First-principles data

Calculations on molybdenum disulfide (space group P-6m2, #187) ((0001) in-plane biaxial strain of -1.5%) with DD-RSH-CAM yield a computed lowest direct band-gap energy E_dir of 2.571 eV. Calculations on ordered Ga0.8Al0.2Sb (space group Cm, #8) ((11-20) in-plane biaxial strain of +1.6%) with DFT (LDA) (remark: doubtful: the gap is so narrow that the bands may be crossed or inverted) yield a computed lowest direct band-gap energy E_dir of 0.016 eV. In experiments on Ga0.8Al0.2Sb (alloy, F-43m), the band gap is 0.94 eV (300 K, cast ingot, p-type 8.6e17 to 2.8e18 cm-3, optical).